Computed values

Task: estimate the TASK result for a Si dangling bond (backed by three N) with added S near the interface of SiO2 on Si3N4 (2.0 Å deep in a-Si3N4, measured from interface 1) (remark: one site in one model; the glass itself may hold the carrier; a lower structure may be missing; the same calculation in HSE06 missed its lab check).
Answer: Et − Ev (0/-1), a-Si3N4 0.90 eV